Computed values

We ran r2SCAN meta-GGA on the amorphous-SiO2/mostly crystalline HfO2 interface with an oxide layer of Po and Ta in a 75:25 ratio (remark: a learned potential made the glass) and found that its increase in stack thickness is 3.181 Å and its energy per cation with respect to the bulk crystalline oxide is -0.016 eV.